r²SCAN+rVV10 run on one Re atom on a free-standing 1H-WS₂ sheet with a WS3 vacancy complex cut from the top side, three S neighbours of the missing W being absent, where the adatom comes to rest after approaching the upper face (remark: this method missed its lab check) finished: height above the sheet's mid-plane = -0.11 Å
r²SCAN+rVV10 run on one Ta atom on a free-standing 1H-MoSe₂ sheet with a MoSe3 vacancy complex cut from the top side, three Se neighbours of the missing Mo being absent, where the adatom comes to rest after approaching the upper face (remark: this method missed its lab check) finished: height above the sheet's mid-plane = 0.23 Å
r²SCAN+rVV10 run on one Bi atom on suspended single-layer 1H-MoSe₂ with one O substituting for Se on the upper side, where the adatom comes to rest after approaching the upper face (remark: this method missed its lab check) finished: height above the sheet's mid-plane = 4.01 Å
r²SCAN+rVV10 run on one N atom on free-standing 1H-MoS₂ monolayer containing one O_S substitution in the upper S sublayer, in its deepest potential well (remark: bonds of the sheet break open) finished: height above the sheet's mid-plane = 1.51 Å, Bader charge of N = -1.28 e, magnetic moment in the PAW sphere of N = 0.12 μB, shortest distance from the guest N to the sheet's S = 1.59 Å, shortest distance from the guest N to the sheet's Mo = 2.08 Å, largest displacement of an atom of the sheet = 0.86 Å
r²SCAN+rVV10 run on single Hf atom on Te-deficient freestanding monolayer 1H-MoTe₂, one Te atom removed from the top surface, where the adatom comes to rest after approaching the upper face (remark: this method missed its lab check) finished: height above the sheet's mid-plane = 1.86 Å